{"formula": "LiIn2", "sg": "No. 164", "xc": "DFT (PBE)", "N(E) within ~0.2 eV of E_F [states/eV per atom]": 0.313, "mean carrier speed at the Fermi energy [10⁵ m/s]": 9.546}
{"formula": "BaSnF6", "sg": "R-3", "case": "(11-20) surface, 7.6 Å film", "xc": "DFT (r2SCAN)", "electron affinity χ [eV]": 3.81}